{"formula": "CuMn₄AlSe₈", "sg": "F4̄3m, #216", "xc": "r2SCAN", "highest mode slope [cm-1/GPa]": 7.4, "highest mode Gruneisen parameter": 1.64, "least Gruneisen parameter of modes from 50 cm-1": -0.6, "bulk modulus [GPa]": 71}